We ran r²SCAN on AgCu$_3$ in #65 and found that its lowest optical phonon at the zone centre (negative if imaginary) is 68.37 cm⁻¹.

When SnRhNb in #216 is calculated with PET-MAD-S 1.6+D3(BJ) (machine-learned potential) (remark: without LO-TO splitting), the top optical phonon is 226 cm⁻¹.

We ran WC on TlScF6 in R-3 (+3.6% uniaxial strain along [0001], other dimensions held) and found that its energy relative to the unstrained cell is 1.959 meV/atom and its uniaxial stress, positive in tension is 1.740 GPa.

We ran MACE-MPA-0 (machine-learned potential) on α-elemental boron in #166 (under uniaxial strain of +1.5% in the [11$\bar{2}$0] direction) and found that its energy relative to the unstrained cell is 1.219 meV/atom and its uniaxial stress, positive in tension is 3.574 GPa.

When Cu$_2$MgGeTe$_4$ in #121 (4 GPa) is calculated with MS2, the volume is 26.1 Å³ per atom.

In experiments on unstrained SnS2 (CdI2 type, P-3m1), the smallest direct gap is 2.88 eV (single crystal, forbidden direct transitions, optical absorption). We ran mTASK on 4H-SnS2 in P63mc (+1.5% biaxial strain in the (0001) plane) and found that its theoretical smallest direct gap is 2.567 eV.

We ran r2SCAN+D3(BJ) on SnSc$_2$CaO$_6$ in #146 and found that its lowest optical phonon at the zone centre (negative if imaginary) is 175.2 cm⁻¹, its mean electronic relative permittivity is 4.036, its long-wavelength refractive index (mean over directions) is 2.009 and its birefringence (extraordinary less ordinary index) is -0.065.

We ran r²SCAN on ordered In$_{0.25}$Al$_{0.75}$P$_{0.75}$Sb$_{0.25}$ in #38 and found that its energy of formation is -0.45 eV per atom.